* rhombohedral IrLaBa3O6 (space group No. 167): r2SCAN meta-GGA bulk modulus 104 GPa